DFT results

We ran PET-MAD-S 1.6 (machine-learned potential) on a hafnium-for-lanthanum substitution (8-fold site) in La₄CuO₇ in C2/m (1 in every 12 substituted) and found that its substitution energy is -0.05 eV. We ran HSE06 hybrid DFT on a hafnium-for-zirconium substitution (8-fold site) in Zr₅CuSb₃ in P6₃/mcm (1 in every 20 substituted) and found that its substitution energy is 0.44 eV. When C substituting for N (4-fold site) in LaTaN2O in P21/m (1 in 12) is calculated with r2SCAN meta-GGA, the substitution energy is 4.11 eV. We ran HSE06 hybrid DFT on a germanium-for-nitrogen substitution in MnCN₂ (manganese carbodiimide) in R3̄m (1 in every 16 substituted) (remark: doubtful: it includes the strain energy of another functional's geometry) and found that its substitution energy is 5.37 eV. We ran DFT (PBEsol) on a chromium-for-niobium substitution in A15 Nb₃Pt (1 in every 24 substituted) and found that its substitution energy is 0.73 eV. When a thallium-for-mercury substitution (site 1 of 3) in Cd₂Hg₅Te₇ in I4̄m2 (1 in every 10 substituted) is calculated with GAM (remark: doubtful: it includes the strain energy of another functional's geometry), the substitution energy is 0.02 eV. We ran HSE06 hybrid DFT on an iodine-for-tellurium substitution (site 4 of 7) in Cd₂Hg₄ZnTe₇ in Cm (1 in every 21 substituted) (remark: doubtful) and found that its substitution energy is 0.90 eV. When a strontium-for-potassium substitution in cubic potassium hexafluoromanganate(IV) (1 in every 8 substituted) is calculated with r2SCAN+rVV10, the substitution energy is -2.62 eV. We ran DFT (PBEsol) on Zr substituting for Lu in LuMoO4 in C2/c (1 in 4) and found that its substitution energy is 0.73 eV. When La substituting for Sr in SrNi2Si2N in I4/mmm (1 in 5) is calculated with vdW-DF (remark: doubtful: it includes the strain energy of another functional's geometry), the substitution energy is -0.41 eV. We ran HSE06 hybrid DFT on In substituting for Ge in ThFe2Ge2 in I4/mmm (1 in 10) and found that its substitution energy is 2.15 eV. When a hafnium-for-scandium substitution (9-fold site) in Sc₅Si₂Sb in Fmmm (1 in every 20 substituted) is calculated with SevenNet-0 (machine-learned potential), the substitution energy is 0.29 eV. When Ga substituting for Sn (site 2 of 2) in Sn2BiTaO6 in R3 (1 in 8) is calculated with rVV10, the substitution energy is 0.87 eV. When a silicon-for-oxygen substitution (site 3 of 4) in Sr₂GeO₄ (strontium orthogermanate) in P2₁/c (1 in every 16 substituted) is calculated with MACE-MPA-0 (machine-learned potential), the substitution energy is 6.77 eV. When P substituting for Se (next to 1 Cd, 1 Mg and 2 Zn) in MgCdZn2Se4 in Cm (1 in 16) is calculated with r2SCAN+rVV10 (remark: doubtful: it includes the strain energy of another functional's geometry), the substitution energy is 2.49 eV. We ran MACE-MPA-0 (machine-learned potential) on Zr substituting for Ti (site 3 of 3) in HfTi3Al2C2 in P3m1 (1 in 12) and found that its substitution energy is 0.22 eV. We ran r2SCAN+SOC on a selenium-for-sulfur substitution (site 3 of 4) in MgMo₃S₄ in P1̄ (1 in every 16 substituted) (remark: doubtful: it includes the strain energy of another functional's geometry) and found that its substitution energy is 0.40 eV. When a zirconium-for-titanium substitution (8-fold site) in Ti₅NiSb₃ in P6₃/mcm (1 in every 20 substituted) is calculated with DFT (PBEsol), the substitution energy is 0.00 eV. When a cadmium-for-tantalum substitution in L12 TaRh₃ (1 in every 8 substituted) is calculated with OFR2 (remark: doubtful: it includes the strain energy of another functional's geometry), the substitution energy is 2.55 eV. We ran DFT (PBEsol) on a zirconium-for-iridium substitution in IrGe₄ in P3₁21 (1 in every 6 substituted) and found that its substitution energy is 1.87 eV. We ran GAM on a silver-for-mercury substitution (site 1 of 3) in ordered Cd₀.₆₂₅Hg₀.₃₇₅Se₀.₅Te₀.₅ in Pm (1 in every 6 substituted) (remark: doubtful: it includes the strain energy of another functional's geometry) and found that its substitution energy is 0.47 eV. When Ti substituting for V in ScVO4 in Cmcm (1 in 6) is calculated with vdW-DF-C09 (remark: doubtful: it includes the strain energy of another functional's geometry), the substitution energy is 1.09 eV. We ran r2SCAN meta-GGA on a platinum-for-germanium substitution in chalcopyrite zinc germanium arsenide (1 in every 8 substituted) and found that its substitution energy is 0.91 eV. We ran PET-OMat-S+D3(BJ) (machine-learned potential) on a germanium-for-aluminum substitution in Li₅AlS₄ in P2₁/m (1 in every 4 substituted) and found that its substitution energy is 2.91 eV. We ran r2SCAN+D3(BJ) on a tin-for-arsenic substitution in AlAs (aluminum arsenide) in P4₂/mnm (1 in every 16 substituted) (remark: doubtful: it includes the strain energy of another functional's geometry) and found that its substitution energy is 2.74 eV. We ran r2SCAN meta-GGA on a molybdenum-for-tantalum substitution in a sheet of PtTa₂Se₆ (1 in every 6 substituted) and found that its substitution energy is 1.48 eV. When a tellurium-for-sulfur substitution in zinc-blende ZnS in F4̄3m (1 in every 16 substituted) is calculated with r2SCAN meta-GGA, the substitution energy is 1.31 eV. We ran SCAN+rVV10 on Bi substituting for As in cubic BAs in F-43m (1 in 27) and found that its substitution energy is 2.77 eV. When a carbon-for-nitrogen substitution in Ca₂CoNiN₂ in P4₂/mnm (1 in every 8 substituted) is calculated with DFT (PBEsol), the substitution energy is 2.13 eV. We ran HSE06 hybrid DFT on an indium-for-germanium substitution in L12 Ni₃Ge (1 in every 8 substituted) and found that its substitution energy is 1.18 eV. We ran HSE06 hybrid DFT on a manganese-for-palladium substitution (11-fold site) in Pd₂Si (palladium silicide) in P31m (1 in every 18 substituted) (remark: doubtful: it includes the strain energy of another functional's geometry) and found that its substitution energy is 0.73 eV. We ran SevenNet-l3i5 (machine-learned potential) on a zinc-for-gallium substitution (site 2 of 2) in VFe₄Ga₃ in I4/mmm (1 in every 15 substituted) and found that its substitution energy is 0.40 eV.